Calculated properties

1. Mo2STe3 in P-3m1, P3m1 order with 14% unlike pairs: MS1 (remark: doubtful: it includes the strain energy of another functional's geometry) energy relative to the P3m1 order with 22% unlike pairs 3.347 meV/atom